DFT results

According to PBEsol, BeZn3N2O (No. 123) has a ΔEf of -0.41 eV/atom.
According to rVV10, W3HfSe5Te3 (No. 156) has a ΔEf of -0.25 eV/atom.
At the PBEsol level, Ge3Sn4C3 (R3m) shows a ΔEf of 0.56 eV/atom.
At the SevenNet-0 (machine-learned potential) level, Ca2CdSeO6 (Fm-3m) shows a ΔEf of -1.63 eV/atom.
According to PBEsol, Cs4RbCuO2Se (P4/mmm) has a ΔEf of -1.08 eV/atom.
At the r²SCAN level, TiCrPd4 (C2/m) (remark: not the ground state; doubtful) shows a ΔEf of -0.40 eV/atom.
According to r²SCAN, CoFePt2 (No. 44) (remark: doubtful: it includes the strain energy of another functional's geometry) has a ΔEf of -0.15 eV/atom.
At the HSE06 level, Ta2BaS6 (No. 12) shows a ΔEf of -1.24 eV/atom.
According to r²SCAN, In3Al3As2Sb4 (P3m1) has a ΔEf of -0.29 eV/atom.
According to LDA, L-Mg2NF (remark: doubtful: it includes the strain energy of another functional's geometry) has a ΔEf of -2.06 eV/atom.
According to OFR2, Mo5Ta3 (No. 44) (remark: doubtful: it includes the strain energy of another functional's geometry) has a ΔEf of -0.15 eV/atom.
At the LDA level, BiNa2Cs (No. 225) shows a ΔEf of -0.47 eV/atom.
At the PBEsol level, PtCo4Mn3 (No. 115) (remark: doubtful) shows a ΔEf of -0.05 eV/atom.
According to PBEsol, Bi4GaIn3 (No. 166) has a ΔEf of 0.07 eV/atom.
According to r2SCAN+rVV10, TiSnSSe3 (No. 6) has a ΔEf of -0.87 eV/atom.
According to PBEsol, SnMgNa2SSe3 (No. 8) has a ΔEf of -0.85 eV/atom.
At the r²SCAN level, BiTiZr2 (No. 63) (remark: doubtful: it relaxed to a cell whose proportions differ from the given one's by over 8%) shows a ΔEf of -0.15 eV/atom.
According to PBEsol, Ni2V (No. 139) has a ΔEf of -0.22 eV/atom.
At the PET-OMat-S (machine-learned potential) level, CdAg2GeTe3S (No. 1) (P1 ordering, 50% unlike pairs) shows a ΔEf of -0.21 eV/atom.
At the SCAN level, B5AlN4As2 (No. 146) (remark: doubtful: it includes the strain energy of another functional's geometry) shows a ΔEf of -0.49 eV/atom.
At the r²SCAN level, AlZr4Mg3 (No. 123) shows a ΔEf of -0.04 eV/atom.
According to HSE06, Sn2AuCuLa (No. 119) has a ΔEf of -0.59 eV/atom.
At the SevenNet-0 (machine-learned potential) level, CuZn3S4 (No. 215) shows a ΔEf of -0.62 eV/atom.
At the r²SCAN level, PtNiZr2 (No. 26) shows a ΔEf of -0.82 eV/atom.